First-principles data

MnFeHfGa2 (#119), using the MnFeHfSi2 cell parameters | PBEsol | net magnetization: 0.67 Bohr magnetons per atom
BaSrTiRuO6 (#216) | AM05 | net magnetization: 0.19 Bohr magnetons per atom
YNiO2 (#123), using the LaNiO2 cell parameters | r²SCAN+SOC (remark: doubtful) | net magnetization: 0.23 Bohr magnetons per atom
O (P42/mnm), at 1.5 GPa | PBEsol+D3 | net magnetization: 1.00 Bohr magnetons per atom
D023 MnPd3 (I4/mmm), -2% biaxial strain in the (100) plane | r2SCAN | net magnetization: 1.25 Bohr magnetons per atom
Ba2VO3 (#12) | AM05 | net magnetization: 0.00 Bohr magnetons per atom
FePd2Au (#123), ↑↑↓ | PBEsol+SOC | net magnetization: 0.29 Bohr magnetons per atom
TaTiS2Se2, sheet | LDA (remark: doubtful) | net magnetization: 0.00 Bohr magnetons per atom
eriochalcite (H4CuO2Cl2) | TASK | net magnetization: 0.11 Bohr magnetons per atom
FeV2InN (#123), using the FeCo2InN cell parameters | PBEsol+SOC | net magnetization: 0.32 Bohr magnetons per atom
Mn2Fe5Co3 (P2/m) | PBEsol+SOC (remark: doubtful) | net magnetization: 0.63 Bohr magnetons per atom
PuRu3C (Pm-3m) | PBEsol+SOC | net magnetization: 0.69 Bohr magnetons per atom
CaLa2CoO6 (#148) | HSE12 | net magnetization: 0.10 Bohr magnetons per atom
Ti8CoPd3 (#123), under biaxial strain of +3% in the (110) plane | PBEsol | net magnetization: 0.04 Bohr magnetons per atom
FeBi2PbO6 (R3), R3 order with 100% unlike pairs | r2SCAN | net magnetization: 0.40 Bohr magnetons per atom
FeCo8 (I4/mmm), +1% uniaxial strain along [110] | HSE06 | net magnetization: 1.98 Bohr magnetons per atom
Mn6S3SeTe2 (Cm) | PBEsol | net magnetization: 2.43 Bohr magnetons per atom
YCr2AlO6 (#146), R3 ordered phase, 100% dissimilar pairs | HSEsol | net magnetization: 0.60 Bohr magnetons per atom
HfPtVS6 (#163) | rev-vdW-DF2 | net magnetization: 0.11 Bohr magnetons per atom
PdFe8Pt3 (#10) | r2SCAN | net magnetization: 2.14 Bohr magnetons per atom
MnCoPd2Ni2 (P2/m), -1.5% uniaxial strain along [010] | HSE06 (remark: doubtful: the cell isn't fully relaxed) | net magnetization: 1.51 Bohr magnetons per atom
triiron aluminide (#225), under biaxial strain of +2% in the (111) plane | PBEsol+SOC | net magnetization: 1.48 Bohr magnetons per atom [lab value: unstrained Fe3Al (Fm-3m): saturation moment per atom = 1.3 μB]
Cu2CrGeSe4 (#121), +3% biaxial strain in (001), no Poisson relaxation | r2SCAN | net magnetization: 0.50 Bohr magnetons per atom
CuMn2Se4 (Fd-3m), spins up-up-down-down | HSE06 | net magnetization: 0.00 Bohr magnetons per atom
TiVCr2N4 (Pmm2), at 1.5 GPa | HSE06 (remark: doubtful) | net magnetization: 0.38 Bohr magnetons per atom
FeRuPt4Ni4 (P4mm) | optB88-vdW | net magnetization: 0.59 Bohr magnetons per atom
Pb2FeNbO6 (Fm-3m) | LAK (remark: not the ground state) | net magnetization: 0.50 Bohr magnetons per atom
Cr3FeCo4 (I4/mmm) | r2SCAN (remark: doubtful) | net magnetization: 0.00 Bohr magnetons per atom
MoRuCoAl (#47), using the TaRuCoAl cell parameters | HSE06 | net magnetization: 0.50 Bohr magnetons per atom
BaTi2AlO6 (#8), under uniaxial strain of -2% in the [001] direction | r2SCAN | net magnetization: 0.10 Bohr magnetons per atom
MoCo2Pt (#139) | LDA | net magnetization: 0.00 Bohr magnetons per atom
Co2AgAl4 (R-3m), spins alternating (11-20) planes | PBEsol | net magnetization: 0.00 Bohr magnetons per atom